Relaxed structures from a DFT study of Sc on Si's site in Si2N2O (Cmc21)

They can include metastable forms and reference structures, such as a clean host or a free molecule. Learned potentials proposed many of the starting structures, and made any amorphous part.

A periodic cell (N64O32ScSi63, charge +1, net moment 2 μB), relaxed in HSE06:
160
Lattice="4.4423 8.2515 -9.7118 -4.4423 -8.2515 -9.7118 -13.327 -2.7505 0" pbc="T T T"
N -1.944 -0.695 -18.687
Si -11.787 -3.568 -16.982
Si -10.45 -0.841 -16.994
Si -7.306 -0.838 -16.996
Si -1.589 -0.844 -17.016
O -8.879 -1.169 -16.759
O -13.352 -3.9 -16.727
N -2.524 -2.099 -16.293
N -1.965 0.672 -16.27
N -11.4 -2.059 -16.232
N -6.367 -2.065 -16.236
N -6.94 0.676 -16.246
Si -2.876 -1.966 -14.63
Si -11.771 -1.914 -14.56
Si -5.999 -1.914 -14.565
Si -10.447 0.822 -14.568
Si -7.308 0.825 -14.577
Si -1.575 0.807 -14.613
Si -10.47 -4.661 -14.548
Si -7.327 -4.644 -14.525
O -8.902 -4.331 -14.281
O -4.423 -1.604 -14.323
O -8.878 1.13 -14.322
O -0.021 1.169 -14.316
N -1.878 -0.758 -13.924
N -2.531 2.062 -13.876
N -10.845 -6.177 -13.806
N -2.504 -3.456 -13.837
N -11.407 -3.422 -13.793
N -6.388 -3.408 -13.789
N -10.838 -0.678 -13.81
N -6.901 -0.664 -13.809
N -6.411 2.084 -13.819
Si -1.564 -0.922 -12.262
Si -2.874 -3.624 -12.174
Si -10.411 -0.818 -12.151
Si -2.974 1.966 -12.242
Si -10.467 -6.335 -12.141
Si -7.321 -6.321 -12.133
Si -6.009 -3.57 -12.128
Si -11.728 -3.548 -12.112
Si -7.281 -0.823 -12.141
Si -6.085 1.944 -12.146
Si -1.539 4.64 -12.132
Si 1.603 4.655 -12.131
O -8.894 -6.625 -11.89
O -4.436 -3.899 -11.886
O -8.847 -1.158 -11.933
O -4.498 1.662 -11.9
O 0.029 4.303 -11.898
O -13.338 -3.751 -11.84
N -2.121 0.591 -11.622
N -15.264 -7.585 -11.396
N -11.368 -7.595 -11.385
N -10.863 -4.834 -11.376
N -6.921 -4.817 -11.383
N -11.3 -2.06 -11.362
N -6.367 -2.06 -11.372
N -2.474 -2.097 -11.411
N -10.764 0.685 -11.379
N -6.914 0.671 -11.367
N -6.474 3.426 -11.382
N 1.939 6.175 -11.394
N -2.414 3.337 -11.338
Sc -1.363 1.173 -9.769
Si -16.218 -10.173 -9.714
Si -14.879 -7.456 -9.724
Si -11.742 -7.438 -9.715
Si -6.023 -7.43 -9.72
Si -10.428 -4.697 -9.716
Si -7.291 -4.673 -9.716
Si -2.898 -1.991 -9.745
Si -11.5 -1.879 -9.662
Si -6.023 -1.907 -9.702
Si -10.332 0.855 -9.715
Si -7.253 0.864 -9.691
Si -6.054 3.618 -9.725
Si -2.98 3.647 -9.686
Si -1.567 6.317 -9.705
Si 1.58 6.302 -9.719
O -4.516 4.124 -9.647
O -13.317 -7.114 -9.48
O -4.457 -7.08 -9.487
O -8.861 -4.364 -9.495
O -4.429 -1.582 -9.478
O -8.794 1.317 -9.488
O 0.008 6.611 -9.467
O 0.383 1.385 -9.217
N -15.273 -8.945 -8.957
N -11.37 -8.94 -8.956
N -10.825 -6.193 -8.959
N -6.938 -6.183 -8.964
N -11.29 -3.432 -8.955
N -6.373 -3.42 -8.959
N -2.472 -3.448 -8.966
N -10.477 -0.691 -8.968
N 1.969 4.783 -8.981
N -6.93 -0.661 -8.932
N -1.984 -0.732 -8.938
N -6.288 2.09 -8.941
N -2.778 2.191 -8.856
N -6.998 4.821 -8.946
N -1.972 4.825 -8.942
Si -10.466 -6.328 -7.284
Si -7.321 -6.323 -7.3
Si -11.735 -3.56 -7.308
Si -5.988 -3.574 -7.292
Si -2.85 -3.592 -7.279
Si -10.354 -0.834 -7.263
Si -7.278 -0.824 -7.25
Si 1.572 4.631 -7.319
Si -1.574 4.667 -7.271
Si -1.589 -0.821 -7.222
Si -6.021 1.949 -7.242
Si -2.959 1.978 -7.205
O -13.334 -3.871 -7.145
O -4.419 -3.919 -7.067
O -0.001 4.312 -7.072
O -8.891 -6.624 -7.035
O -8.817 -1.19 -6.896
O -4.489 1.609 -6.837
N -6.931 -4.809 -6.554
N -15.25 -7.574 -6.533
N -10.863 -4.824 -6.53
N -11.347 -2.063 -6.547
N -6.328 -2.067 -6.523
N -2.495 -2.08 -6.507
N -10.802 0.67 -6.542
N -6.958 0.699 -6.522
N -1.978 0.701 -6.539
N -6.409 3.458 -6.509
N -2.506 3.464 -6.469
Si -10.476 -4.664 -4.866
Si -7.324 -4.655 -4.898
Si -11.756 -1.917 -4.881
Si -10.446 0.809 -4.868
Si -1.585 0.848 -4.856
Si -6.002 -1.935 -4.84
Si -2.87 -1.933 -4.83
Si -7.316 0.824 -4.846
O -0.006 1.154 -4.66
O -8.894 -4.352 -4.63
O -4.436 -1.63 -4.57
O -8.886 1.14 -4.587
N -6.392 -3.453 -4.088
N -11.395 -3.422 -4.111
N -2.476 -3.438 -4.093
N -10.834 -0.689 -4.106
N -6.928 -0.69 -4.098
N -1.957 -0.667 -4.11
N -2.5 2.085 -4.089
Si -11.789 -3.565 -2.442
Si -7.306 -0.852 -2.428
Si -10.449 -0.85 -2.439
Si -1.597 -0.82 -2.434
O -13.355 -3.876 -2.204
O -8.879 -1.169 -2.193
N -11.387 -2.072 -1.673
N -6.391 -2.111 -1.668
N -1.971 0.679 -1.673

A periodic cell (N64O32ScSi63, net moment 1 μB), relaxed in HSE06:
160
Lattice="4.4423 8.2515 -9.7118 -4.4423 -8.2515 -9.7118 -13.327 -2.7505 0" pbc="T T T"
N -1.944 -0.695 -18.68
Si -11.79 -3.567 -16.984
Si -10.453 -0.838 -16.996
Si -7.305 -0.836 -16.997
Si -1.593 -0.838 -17.003
O -8.88 -1.162 -16.762
O -13.353 -3.9 -16.727
N -2.523 -2.098 -16.286
N -1.964 0.676 -16.262
N -11.397 -2.059 -16.235
N -6.373 -2.066 -16.234
N -6.939 0.676 -16.246
Si -10.471 -4.658 -14.55
Si -2.867 -1.958 -14.614
Si -11.778 -1.915 -14.561
Si -5.999 -1.916 -14.565
Si -10.449 0.821 -14.568
Si -7.306 0.828 -14.575
Si -1.589 0.816 -14.587
Si -7.325 -4.646 -14.525
O -8.901 -4.337 -14.284
O -4.425 -1.612 -14.328
O -8.879 1.131 -14.327
O -0.022 1.174 -14.336
N -1.887 -0.752 -13.912
N -2.554 2.072 -13.889
N -10.846 -6.176 -13.808
N -2.508 -3.461 -13.839
N -11.401 -3.419 -13.798
N -6.391 -3.408 -13.786
N -10.839 -0.68 -13.812
N -6.906 -0.665 -13.809
N -6.407 2.085 -13.822
Si -2.86 -3.606 -12.166
Si -1.567 -0.849 -12.224
Si -6.045 1.944 -12.15
Si -2.904 1.909 -12.217
Si -10.462 -6.333 -12.143
Si -7.317 -6.323 -12.131
Si -11.751 -3.57 -12.118
Si -6.001 -3.571 -12.126
Si -10.425 -0.828 -12.15
Si -7.283 -0.82 -12.14
Si -1.56 4.636 -12.127
Si 1.592 4.653 -12.131
O -8.889 -6.639 -11.896
O -13.325 -3.886 -11.873
O -4.43 -3.902 -11.891
O -8.853 -1.148 -11.928
O -4.474 1.68 -11.921
O 0.018 4.317 -11.905
N -1.984 0.648 -11.638
N -15.265 -7.591 -11.396
N -11.371 -7.589 -11.387
N -10.832 -4.83 -11.382
N -6.917 -4.819 -11.38
N -11.321 -2.071 -11.369
N -6.371 -2.062 -11.372
N -2.473 -2.098 -11.414
N -10.779 0.679 -11.38
N -6.901 0.674 -11.373
N -6.471 3.422 -11.383
N 1.94 6.173 -11.39
N -2.438 3.362 -11.337
Si -2.896 -1.982 -9.765
Sc -1.387 1.174 -9.825
Si -16.218 -10.174 -9.716
Si -14.884 -7.451 -9.727
Si -11.744 -7.434 -9.716
Si -6.023 -7.431 -9.714
Si -10.42 -4.697 -9.72
Si -7.285 -4.674 -9.711
Si -11.526 -1.888 -9.667
Si -6.018 -1.905 -9.703
Si -10.34 0.849 -9.718
Si -7.25 0.865 -9.7
Si -6.054 3.62 -9.727
Si -2.989 3.647 -9.697
Si -1.569 6.317 -9.706
Si 1.58 6.302 -9.715
O -4.526 4.142 -9.628
O -13.319 -7.117 -9.478
O -4.457 -7.078 -9.49
O -8.854 -4.368 -9.486
O -4.43 -1.583 -9.47
O -8.798 1.305 -9.501
O 0.008 6.61 -9.464
O 0.364 1.345 -9.197
N -15.275 -8.944 -8.959
N -11.368 -8.935 -8.956
N -10.823 -6.192 -8.962
N -6.933 -6.183 -8.958
N -11.284 -3.437 -8.956
N -6.37 -3.418 -8.958
N -2.478 -3.446 -8.969
N -10.496 -0.696 -8.974
N 1.972 4.783 -8.978
N -6.931 -0.659 -8.936
N -1.99 -0.731 -8.934
N -6.294 2.092 -8.941
N -2.796 2.2 -8.859
N -7.008 4.819 -8.949
N -1.982 4.832 -8.941
Si -10.466 -6.327 -7.286
Si -7.317 -6.321 -7.29
Si -11.739 -3.561 -7.314
Si -5.992 -3.571 -7.289
Si -2.852 -3.585 -7.284
Si -10.363 -0.836 -7.27
Si -7.28 -0.82 -7.255
Si 1.57 4.636 -7.314
Si -1.58 4.667 -7.276
Si -1.592 -0.815 -7.23
Si -6.019 1.951 -7.244
Si -2.958 1.981 -7.217
O -13.336 -3.869 -7.141
O -4.422 -3.911 -7.063
O -0.004 4.319 -7.077
O -8.891 -6.621 -7.041
O -8.822 -1.183 -6.909
O -4.49 1.614 -6.831
N -6.938 -4.8 -6.555
N -15.255 -7.572 -6.533
N -10.873 -4.827 -6.533
N -11.346 -2.067 -6.547
N -6.332 -2.061 -6.524
N -2.491 -2.079 -6.505
N -10.809 0.667 -6.543
N -6.96 0.702 -6.524
N -1.988 0.701 -6.536
N -6.41 3.46 -6.512
N -2.502 3.463 -6.467
Si -10.478 -4.662 -4.87
Si -7.337 -4.66 -4.89
Si -11.759 -1.921 -4.882
Si -10.453 0.808 -4.868
Si -1.589 0.846 -4.859
Si -6.007 -1.938 -4.839
Si -2.871 -1.934 -4.832
Si -7.317 0.826 -4.848
O -8.907 -4.317 -4.653
O -0.009 1.153 -4.664
O -4.438 -1.63 -4.576
O -8.889 1.133 -4.595
N -11.407 -3.427 -4.112
N -6.402 -3.448 -4.089
N -2.477 -3.438 -4.092
N -10.835 -0.694 -4.108
N -6.925 -0.685 -4.099
N -1.96 -0.668 -4.106
N -2.496 2.085 -4.085
Si -11.788 -3.572 -2.441
Si -10.452 -0.85 -2.439
Si -7.305 -0.848 -2.428
Si -1.598 -0.822 -2.431
O -13.356 -3.878 -2.2
O -8.879 -1.167 -2.199
N -11.387 -2.076 -1.675
N -6.387 -2.099 -1.669
N -1.97 0.677 -1.668

A periodic cell (N64O32ScSi63, charge -1), relaxed in HSE06:
160
Lattice="4.4423 8.2515 -9.7118 -4.4423 -8.2515 -9.7118 -13.327 -2.7505 0" pbc="T T T"
N -1.945 -0.689 -18.676
Si -11.789 -3.57 -16.987
Si -10.454 -0.841 -16.998
Si -7.305 -0.832 -16.999
Si -1.595 -0.832 -16.998
O -8.879 -1.16 -16.761
O -13.354 -3.897 -16.727
N -2.522 -2.093 -16.279
N -1.966 0.682 -16.256
N -11.392 -2.067 -16.237
N -6.376 -2.065 -16.239
N -6.941 0.681 -16.246
Si -10.47 -4.658 -14.554
Si -2.868 -1.954 -14.604
Si -11.775 -1.916 -14.564
Si -6.005 -1.92 -14.568
Si -10.455 0.821 -14.572
Si -7.308 0.83 -14.575
Si -1.592 0.819 -14.577
Si -7.321 -4.656 -14.537
O -8.898 -4.344 -14.293
O -4.431 -1.616 -14.332
O -8.881 1.129 -14.331
O -0.019 1.169 -14.343
N -1.901 -0.741 -13.899
N -2.543 2.081 -13.878
N -10.85 -6.171 -13.807
N -2.509 -3.458 -13.832
N -11.393 -3.417 -13.8
N -6.399 -3.411 -13.791
N -10.839 -0.68 -13.811
N -6.908 -0.666 -13.812
N -6.405 2.085 -13.824
Si -2.868 -3.591 -12.151
Si -1.58 -0.844 -12.202
Si -6.03 1.942 -12.152
Si -2.883 1.924 -12.196
Si -10.468 -6.324 -12.14
Si -7.32 -6.324 -12.139
Si -11.757 -3.564 -12.12
Si -6.008 -3.575 -12.13
Si -10.43 -0.827 -12.147
Si -7.282 -0.821 -12.141
Si -1.567 4.654 -12.133
Si 1.588 4.657 -12.13
O -8.894 -6.64 -11.903
O -13.326 -3.889 -11.897
O -4.441 -3.918 -11.907
O -8.854 -1.136 -11.93
O -4.461 1.672 -11.926
O 0.012 4.336 -11.908
N -1.962 0.667 -11.619
N -15.274 -7.592 -11.395
N -11.383 -7.576 -11.386
N -10.838 -4.822 -11.38
N -6.934 -4.819 -11.381
N -11.316 -2.073 -11.368
N -6.381 -2.069 -11.376
N -2.484 -2.095 -11.407
N -10.786 0.681 -11.378
N -6.895 0.674 -11.377
N -6.461 3.421 -11.386
N -2.478 3.411 -11.367
N 1.947 6.175 -11.388
Si -16.217 -10.18 -9.717
Si -14.911 -7.45 -9.719
Si -11.762 -7.424 -9.716
Si -6.027 -7.426 -9.714
Si -10.451 -4.676 -9.712
Si -7.305 -4.669 -9.71
Si -11.565 -1.861 -9.669
Si -5.999 -1.913 -9.708
Si -2.844 -1.949 -9.716
Si -10.341 0.847 -9.716
Si -7.245 0.861 -9.704
Sc -1.435 0.991 -9.719
Si -6.041 3.619 -9.728
Si -2.972 3.646 -9.706
Si -1.567 6.329 -9.709
Si 1.584 6.306 -9.714
O -4.518 4.143 -9.615
O -13.337 -7.123 -9.476
O -4.458 -7.08 -9.493
O -8.877 -4.363 -9.478
O -4.429 -1.617 -9.489
O -8.795 1.3 -9.508
O 0.012 6.621 -9.466
O 0.345 1.455 -9.266
N -15.267 -8.963 -8.961
N -11.366 -8.922 -8.957
N -10.844 -6.179 -8.96
N -6.942 -6.18 -8.959
N -2.539 -3.494 -8.973
N -11.334 -3.421 -8.951
N -6.388 -3.42 -8.956
N -10.493 -0.697 -8.973
N -7.012 4.81 -8.953
N 1.98 4.79 -8.973
N -1.912 -0.811 -8.924
N -6.924 -0.662 -8.944
N -6.292 2.091 -8.946
N -2.787 2.212 -8.872
N -1.979 4.846 -8.948
Si -10.47 -6.32 -7.289
Si -7.322 -6.318 -7.289
Si -11.758 -3.555 -7.292
Si -5.999 -3.572 -7.289
Si -2.867 -3.592 -7.291
Si -10.358 -0.831 -7.27
Si -7.274 -0.817 -7.263
Si -1.586 -0.842 -7.29
Si 1.572 4.642 -7.311
Si -1.582 4.666 -7.285
Si -6.01 1.95 -7.25
Si -2.947 1.967 -7.237
O -8.896 -6.635 -7.053
O -0.003 4.33 -7.078
O -4.438 -3.924 -7.035
O -13.322 -3.846 -6.995
O -8.815 -1.172 -6.911
O -4.485 1.622 -6.834
N -6.954 -4.797 -6.553
N -15.268 -7.584 -6.532
N -10.85 -4.817 -6.537
N -11.333 -2.058 -6.542
N -6.332 -2.057 -6.528
N -2.482 -2.1 -6.506
N -10.807 0.673 -6.541
N -6.954 0.705 -6.528
N -1.982 0.691 -6.548
N -6.412 3.457 -6.515
N -2.497 3.458 -6.476
Si -10.473 -4.66 -4.87
Si -7.334 -4.656 -4.883
Si -11.76 -1.918 -4.882
Si -10.457 0.813 -4.862
Si -7.316 0.83 -4.852
Si -1.585 0.836 -4.882
Si -5.997 -1.929 -4.846
Si -2.86 -1.937 -4.848
O -0.007 1.156 -4.657
O -8.904 -4.317 -4.639
O -4.429 -1.624 -4.581
O -8.888 1.134 -4.6
N -11.402 -3.425 -4.112
N -6.397 -3.435 -4.098
N -2.477 -3.439 -4.088
N -10.835 -0.692 -4.107
N -6.92 -0.677 -4.102
N -1.957 -0.67 -4.107
N -2.492 2.078 -4.091
Si -11.782 -3.574 -2.443
Si -10.455 -0.844 -2.437
Si -7.306 -0.836 -2.432
Si -1.596 -0.82 -2.436
O -13.352 -3.875 -2.199
O -8.88 -1.162 -2.206
N -11.384 -2.079 -1.675
N -6.378 -2.075 -1.674
N -1.974 0.677 -1.669
